Simulation summary

orthorhombic C8H24Cl4N2Pb (Cmc2_1); r2SCAN+rVV10; mean Bader basin volume (N) 12.5 Å³; mean Bader basin volume (H) 6.2 Å³; mean Bader basin volume (Pb) 24.1 Å³; mean Bader basin volume (C) 9.0 Å³; mean Bader basin volume (Cl) 34.3 Å³